We ran r²SCAN, from the optical spectrum on Na₃AgGaVO₄ (space group R3m, No. 160) (wavelength: 633, thickness: 10) and found that its Drude plasma frequency is 3.76 eV.
We ran r²SCAN, from the optical spectrum on ZrPtBe (space group Pnma, No. 62) and found that its Drude plasma frequency is 3.57 eV.